Calculations on Ca2YW2O8(AsO4) (I41/a) with DFT-r2SCAN yield an ab-plane effective electron mass of 2.2 mₑ and an effective electron mass in the c direction of 8.1 mₑ. Calculations on C7H5N3O2 (P-1) with r2SCAN+rVV10 yield an electron mass 7° off the [111] direction of 1.4 mₑ, an effective mass of conduction electrons along a direction inclined 17° to the reciprocal lattice vector a* of 3.0 mₑ and an electron mass 32° off the [11−1] direction of 4.8 mₑ. With r2SCAN+U+rVV10, we obtain for RbSrVBr6 (P-31c) an ab-plane effective electron mass of 9.0 mₑ and an effective electron mass in the c direction of 10 mₑ. Calculations on Rb3HgNi2F9 (P-3m1) with r2SCAN+U yield an ab-plane effective electron mass of 0.70 mₑ and an effective electron mass in the c direction of 0.80 mₑ. Calculations on Ca2NiH4 (C2/c) with DFT-r2SCAN yield a m_e* (26° from c*) of 1.2 mₑ, an electron effective mass along the b axis of 1.8 mₑ and an electron mass 6° off the [10−1] direction of 2.3 mₑ. With DFT-r2SCAN, we obtain for CuNb(PO4)2 (P21/m) a conduction-band effective mass along the bc-plane normal of 3.8 mₑ, an electron effective mass along the b axis of 14 mₑ and an effective electron mass in the c direction of 17 mₑ. With r2SCAN+rVV10, we obtain for Ba2SnTe2F2 (P-4m2) an ab-plane effective electron mass of 1.4 mₑ and an effective electron mass in the c direction of 0.97 mₑ. Calculations on Mn6O7F5 (P1) with r2SCAN+U yield an electron mass 16° off the [1−10] direction of 0.51 mₑ and an electron mass 16° off the [110] direction of 2.7 mₑ. With DFT-r2SCAN, we obtain for SrRhOsO6 (P312) an ab-plane effective electron mass of 1.3 mₑ and an effective electron mass in the c direction of 25 mₑ. With DFT-r2SCAN, we obtain for Ba2Ti6O11N2 (Cm) an electron effective mass along the b axis of 1.9 mₑ, an electron mass 9° off the [101] direction of 6.1 mₑ and an electron mass 19° off the [10−1] direction of 16 mₑ. With r2SCAN+U+rVV10, we obtain for CsBiCo2Br8 (R-3) an ab-plane effective electron mass of 8.2 mₑ. Calculations on Sr2Bi2Se5 (P-3m1) with r2SCAN+rVV10 yield an ab-plane effective electron mass of 0.21 mₑ and an effective electron mass in the c direction of 1.1 mₑ. Calculations on Rb4Nd3ErO8 (R-3m) with DFT-r2SCAN yield an ab-plane effective electron mass of 0.65 mₑ and an effective electron mass in the c direction of 0.63 mₑ. With DFT-r2SCAN, we obtain for RbF2 (I4/mmm) an ab-plane effective electron mass of 22 mₑ and an effective electron mass in the c direction of 6.9 mₑ. With r2SCAN+rVV10, we obtain for C10H12AgAsF6N4 (C2/c) an electron mass 14° off the [101] direction of 2.0 mₑ, an electron mass 7° off the [10−1] direction of 4.3 mₑ and an electron effective mass along the b axis of 15 mₑ. Calculations on La3MgAlSe7 (P63) with r2SCAN+rVV10 yield an ab-plane effective electron mass of 0.95 mₑ and an effective electron mass in the c direction of 1.4 mₑ.